Formula & Case & Method & Remark & Result \\
\hline
bare α-Al2O3(0001) & ordered monolayer of the phosphonic acid C12H11O3P (R-PO(OH)2 → RPO3H* + H*, R = biphenyl-4-yl, H* on a surface anion), 5.11 molecules per nm², 2 per cell & optB88-vdW on rev-vdW-DF2 geometries & not checked against measurements; protons moved, so the layer isn't quite the equation's product; includes a rearrangement of the surface & monolayer formation energy per molecule from the uncoated substrate and the vapor (negative values favorable) -4.47 eV \\
bare Ru(0001) & ordered monolayer of the phosphonic acid C8H19O3P (R-PO(OH)2 → RPO3H* + ½ H2, R = octyl), 4.54 molecules per nm², 2 per cell & optB88-vdW on rev-vdW-DF2 geometries & not checked against measurements & monolayer formation energy per molecule from the uncoated substrate and the vapor (negative values favorable) -3.02 eV \\
pristine (001) facet of monoclinic-phase HfO2 & ordered monolayer of the phosphonic acid C8H19O3P (R-PO(OH)2 → RPO3H* + H*, R = octyl, H* on a surface anion), 2.53 molecules per square nanometre, with 2 in the computational cell & r²SCAN+rVV10 on rev-vdW-DF2 geometries & not checked against measurements; protons moved, so the layer isn't quite the equation's product; includes a rearrangement of the surface & monolayer formation energy per molecule from the uncoated substrate and the vapor (negative values favorable) -4.79 eV \\
bare Cu(100) & ordered monolayer of the phosphonic acid C12H27O3P (R-PO(OH)2 → RPO3* + H2, R = dodecyl), 4.51 molecules per nm², 2 per cell & BEEF-vdW on rev-vdW-DF2 geometries & not checked against measurements & monolayer formation energy per molecule from the uncoated substrate and the vapor (negative values favorable) -1.32 eV; work function Φ of the uncoated substrate 4.73 eV \\
bare TiN(100) surface & ordered monolayer of the thiol C4H10S (R-SH → RS* + ½ H2, R = butyl), 3.74 molecules per square nanometre, with 1 in the computational cell & BEEF-vdW on rev-vdW-DF2 geometries & not checked against measurements & monolayer formation energy per molecule from the uncoated substrate and the vapor (negative values favorable) -1.03 eV; work function Φ of the uncoated substrate 3.15 eV \\
clean W(110) single-crystal surface & ordered monolayer of the thiol C7H8S (R-SH → RS* + ½ H2, R = benzyl), 4.04 molecules per square nanometre, with 2 in the computational cell & rev-vdW-DF2 & not checked against measurements & monolayer formation energy per molecule from the uncoated substrate and the vapor (negative values favorable) -2.83 eV; areal reaction energy ΔE/A (uncoated surface and gas as reference, ΔE < 0 favorable) -11.4 eV/nm²; work function Φ of the uncoated substrate 5.08 eV \\
bare Mo(110) & ordered monolayer of the phosphonic acid C11H25O3P (R-PO(OH)2 → RPO3H* + ½ H2, R = undecyl), 3.58 molecules per nm², 1 per cell & rev-vdW-DF2 & not checked against measurements & monolayer formation energy per molecule from the uncoated substrate and the vapor (negative values favorable) -3.42 eV; areal reaction energy ΔE/A (uncoated surface and gas as reference, ΔE < 0 favorable) -12.2 eV/nm²; work function Φ of the uncoated substrate 4.86 eV \\
bare (101) surface of anatase TiO2 & ordered monolayer of the thiol C12H10S (R-SH → RS* + H*, R = biphenyl-4-yl, H* on a surface anion), 5.17 molecules per square nanometre, with 2 in the computational cell & rev-vdW-DF2 & not checked against measurements & monolayer formation energy per molecule from the uncoated substrate and the vapor (negative values favorable) -0.84 eV; areal reaction energy ΔE/A (uncoated surface and gas as reference, ΔE < 0 favorable) -4.3 eV/nm² \\